compound & space group & case & method & result \\
\hline
LaTaO4 & Pbca & -1.2% biaxial strain in the (001) plane & MS1 & calculated lowest direct bandgap 2.985 eV \\
strontium lead bismuth oxide (SrPbBi$_{4}$O$_{8}$) & Cm, no. 8 & in the unit cell of BaSrBi$_{4}$O$_{8}$ & r2SCAN+D3(BJ) & electron effective mass m* 0.50 m_e \\
intermetallic FePtAl & P6$_{3}$/mmc, no. 194 & - & DFT-HSE06 & average DOS within approximately ±0.2 eV of the Fermi level 0.248 states/eV per atom; spin polarization near the Fermi level -8.61 %; largest single-site spin moment (m$_{max}$) 3.312 μB \\
intermetallic Zr$_{4}$WMn$_{5}$ & P4/mmm, no. 123 & - & DFT-PBEsol & lowest zone-centre optic mode frequency (negative when imaginary) 42.31 1/cm \\
SiCl2F3I & Cmce & at 0.5 GPa & rVV10 & cell parameter a 6.455 Å; lattice parameter b 8.113 Å; lattice parameter c 23.22 Å; calculated density 3.090 g/cm3; average nearest-neighbor distance 1.988 Å \\
intermetallic FePt$_{4}$Zn & P4/mmm, no. 123 & - & DFT-PBEsol & ΔH$_{f}$ -0.28 eV per atom \\
PbSiGe$_{2}$ & Amm2, no. 38 & +1.6% [100] uniaxial strain & DFT-r2SCAN & d$_{max}$ from Si to its first coordination shell 2.694 Å; strain averaged over the two transverse directions -0.393 % \\
zirconium tin platinum selenide (ZrSnPt$_{2}$Se$_{8}$) & P1, no. 1 & - & DFT (LDA) & calculated lowest direct bandgap 0.782 eV \\